Simulation summary

When InAl3P2As2 in Cmm2 (on the lattice of GaAl3P2As2) is calculated with DD-RSH-CAM, the calculated direct gap Eg,dir is 1.949 eV.
When C22H12S4 in P-1 is calculated with rVV10 (remark: doubtful: the cell isn't fully relaxed), the calculated direct gap Eg,dir is 1.577 eV.